{"formula": "Li₂CAs₂", "sg": "I4/mmm, tetragonal", "xc": "AM05", "remark": "doubtful", "hole mass (harmonic mean over directions) [m_e]": 0.222}
{"formula": "V4SeTe7", "sg": "P3m1", "xc": "vdW-DF2", "formation energy [eV per atom]": -0.3}
{"formula": "NaMgBiI₆", "sg": "P312, trigonal", "xc": "SevenNet-l3i5+D3(BJ) (machine-learned potential)", "shear modulus (Hill average) [GPa]": 7.29, "Young's modulus (Hill average) [GPa]": 19.51, "elastic constant C11 [GPa]": 32.75, "elastic constant C12 [GPa]": 18.12, "elastic constant C13 [GPa]": 13.69, "elastic constant C33 [GPa]": 26.61}
{"formula": "BaSrIrO4", "sg": "I4mm", "xc": "r²SCAN", "volume [Å³ per atom]": 15}
{"formula": "Ta₂NiPt", "sg": "Pmm2, orthorhombic", "case": "pressurized to 2 GPa", "xc": "HSE03+SOC", "density of states within about 0.2 eV of the Fermi level [states/eV per atom]": 0.767, "mean Fermi velocity [10⁵ m/s]": 3.599}
{"formula": "C₁₂H₁₁Cl₃CoN₆", "sg": "P1̄, triclinic", "case": "pressurized to 1 GPa", "xc": "r2SCAN+SOC", "magnetic moment [μB per atom]": 0.1}
{"formula": "Pt₂Zn₄GaSi", "sg": "P6̄, hexagonal", "xc": "TM", "calculated band gap [eV]": 0.0}
{"formula": "Y₂Pt₄ZnPb₃", "sg": "P4̄m2, tetragonal", "xc": "PBEsol", "density of states within about 0.2 eV of the Fermi level [states/eV per atom]": 0.500}